Formula	Symmetry	Case	Theory	Remark	Result	experiment
Ru8CuAl7	#139	In_Al center (site 2 of 3), 1 in 14	optB86b-vdW	-	density of states N(E) averaged over approximately E_F ± 0.4 eV 0.854 states/eV per atom	-
Ni3SnPbS2	#166	-	AM05	-	excess enthalpy over a mechanical mixture of R-3m Ni3Pb2S2 and R-3m Ni3Sn2S2 6.540 meV/atom	-
(010) HfNiGeSi surface	#11	3.7 Å film	LDA	doubtful: it includes the strain energy of another functional's geometry	surface energy per unit area 2.00 J/m²	-
(10-10) RhPt surface	#166	5.5 Å film	GGA-PBEsol	-	density of states N(E) averaged over approximately E_F ± 0.2 eV 1.833 states/eV per atom	-
LiI3O8	#81	-	GGA-PBE	-	theoretical density 4.558 g/cc; mean nearest-neighbor separation 1.885 Å; a-axis lattice constant 7.949 Å; length of lattice vector c 5.946 Å; average distance from Li to its 4 nearest neighbors 2.199 Å	-
rock-salt ScSb	Fm-3m	(001) surface, 14.7 Å film	RPBE	-	density of states N(E) averaged over approximately E_F ± 0.2 eV 0.155 states/eV per atom	-
CaPbS2	#166	-	PET-OMAD-S (machine-learned potential)	-	B_0 57 GPa	-
(100) polar orthorhombic ZrO2 surface	-	13.3 Å film	r²SCAN	doubtful: it includes the strain energy of another functional's geometry	surface energy per unit area 1.49 J/m²	ZrO2 (monoclinic, P21/c): mean surface energy = 3.4 J/m² (surface enthalpy, anhydrous surface, averaged over facets, calorimetry on nanoparticles)